{"compound": "Ca2(BO3)Cl", "space_group": "P21/c", "method": "r2SCAN meta-GGA", "average on-site IFC (Ca) [N/m]": 132, "average on-site IFC (B) [N/m]": 616, "average on-site IFC (O) [N/m]": 304, "average on-site IFC (Cl) [N/m]": 55}
{"compound": "Co₁₆Ti₆Si₇", "space_group": "Fm3̄m, cubic", "method": "r2SCAN meta-GGA", "average on-site IFC (Ti) [N/m]": 114, "average on-site IFC (Co) [N/m]": 219, "average on-site IFC (Si) [N/m]": 222}
{"compound": "AgNa₂P₂O₇", "space_group": "C2/c, monoclinic", "method": "r2SCAN meta-GGA", "average on-site IFC (Na) [N/m]": 55, "average on-site IFC (Ag) [N/m]": 205, "average on-site IFC (P) [N/m]": 975, "average on-site IFC (O) [N/m]": 344}
{"compound": "In₂(HPO₃)₃ (indium(III) phosphite)", "space_group": "P6₃/m, hexagonal", "method": "r2SCAN meta-GGA", "average on-site IFC (In) [N/m]": 286, "average on-site IFC (H) [N/m]": 159, "average on-site IFC (P) [N/m]": 982, "average on-site IFC (O) [N/m]": 351}
{"compound": "NaBN₂H₆ (sodium hydrazinidoborane)", "space_group": "P2₁/c, monoclinic", "method": "r2SCAN meta-GGA", "average on-site IFC (Na) [N/m]": 43, "average on-site IFC (B) [N/m]": 495, "average on-site IFC (N) [N/m]": 661, "average on-site IFC (H) [N/m]": 202}
{"compound": "VCs₂F₆", "space_group": "Immm, orthorhombic", "method": "r²SCAN+U", "average on-site IFC (Cs) [N/m]": 31, "average on-site IFC (V) [N/m]": 556, "average on-site IFC (F) [N/m]": 113}
{"compound": "zinc-blende silver(I) iodide", "method": "r²SCAN+rVV10", "average on-site IFC (Ag) [N/m]": 41, "average on-site IFC (I) [N/m]": 68}
{"compound": "KPr(SeO4)2", "space_group": "P21/c", "method": "r2SCAN meta-GGA", "average on-site IFC (K) [N/m]": 36, "average on-site IFC (Pr) [N/m]": 193, "average on-site IFC (Se) [N/m]": 952, "average on-site IFC (O) [N/m]": 264}
{"compound": "CdHgTe₂", "space_group": "Cm, monoclinic", "method": "r²SCAN+rVV10", "average on-site IFC (Hg) [N/m]": 62, "average on-site IFC (Cd) [N/m]": 76, "average on-site IFC (Te) [N/m]": 103}
{"compound": "LaAuO3", "space_group": "P21/m", "method": "r2SCAN meta-GGA", "average on-site IFC (La) [N/m]": 183, "average on-site IFC (Au) [N/m]": 458, "average on-site IFC (O) [N/m]": 185}
{"compound": "WSrN₃", "space_group": "C2/m, monoclinic", "method": "r2SCAN meta-GGA", "average on-site IFC (Sr) [N/m]": 106, "average on-site IFC (W) [N/m]": 639, "average on-site IFC (N) [N/m]": 275}
{"compound": "YOF", "space_group": "Pbca", "method": "r2SCAN meta-GGA", "average on-site IFC (Y) [N/m]": 231, "average on-site IFC (O) [N/m]": 182, "average on-site IFC (F) [N/m]": 102}